Calculated properties

An In atom (with a share of the trapped electrons; neighbours O at 2.10, 2.17 and 2.22 Å; nearest metal Ga at 2.57 Å; 5.11 Å from the defect) at an O vacancy holding one H (charge -1; as H on metal; the missing O was bonded to 1 In, 1 Ga and 2 Zn; nearest metals Zn at 1.9 Å, Zn at 2.1 Å, In at 2.7 Å, Ga at 2.7 Å and Zn at 3.1 Å) in glassy InGaZnO4 was studied in r²SCAN (remark: not checked against measurements; a learned potential made the glass; metals trap two of the electrons, and in HSE06 such forms are almost never as stable as charge +1; without the cell's charged background, about 0.2 eV higher per unit of positive charge; with the core hole its sign may differ), where its In 1s binding energy shift without final-state effects, relative to the In average in the defect-free film equals -0.06 eV and its initial-state ΔBE(In 1s) vs. the same atom without the defect equals -0.48 eV.